Ir2NbTiLa [I-4m2, no. 119], (001) surface, La-terminated, with Ir beneath
functional: r2SCAN meta-GGA
WF: 2.42 eV

orthorhombic ordered ZnTe$_{0.8}$S$_{0.2}$ [Imm2]
functional: r²SCAN+rVV10 with HSE06 band edges
p-type limit of E$_{F}$ − E$_{V}$: -0.75 eV
E$_{C}$ − E$_{F}$ at the n-type dopability limit: 0.34 eV

Ge0.875Cu0.125Se [Pnma], random alloy
functional: r²SCAN+rVV10
remark: The cell didn't keep the structure that is given, since its atoms moved up to 0.9 Å from their sites, so its values are those of a distorted form
mean bond length d$_{av}$(Ge–Se): 2.55 angstrom
mean bond length d$_{av}$(Cu–Se): 2.35 angstrom

monoclinic BiInTeS$_{2}$ [P2$_{1}$/m], Ni-on-In substitution ($\mathrm{Ni_{In}}$), defect formation energy minimized over growth conditions
functional: r²SCAN+rVV10 with HSE06 band edges
remark: further charges may be stable
formation energy (charge +3, Fermi level at VBM): -0.64 eV
formation energy (charge +2, Fermi level at VBM): -0.33 eV
formation energy (charge +1, Fermi level at VBM): -0.14 eV
formation energy (charge 0, Fermi level at VBM): 0.94 eV
formation energy (charge -1, Fermi level at VBM): 1.56 eV
formation energy (charge -2, Fermi level at VBM): 3.14 eV

tetragonal AgVF$_{6}$ [P4$_{2}$/mcm], (102) surface plane, outermost layer F, subsurface F and F
functional: r2SCAN meta-GGA
surface energy: 0.13 J m⁻²

Ti8GaC4 [I4/m], (110) surface, ending in half a plane of Ga over Ti
functional: r2SCAN meta-GGA
WF: 3.44 eV

Ru2CeSi2 [I4/mmm, no. 139], (103) surface, Ru-terminated, with Si beneath
functional: r2SCAN meta-GGA
mean of the two principal surface stresses (tension positive): 0.6 N/m

tetragonal ordered Mg$_{0.2}$Cd$_{0.8}$S [I-4], Cd-on-S antisite defect ($\mathrm{Cd_{S}}$), 2c position, (x, y, z) = (0, 0.5, 0.25), growth chemical potentials minimizing the defect's E$_{form}$
functional: r²SCAN+rVV10 with HSE06 band edges
defect formation energy E^f for a mid-gap Fermi level: 1.59 eV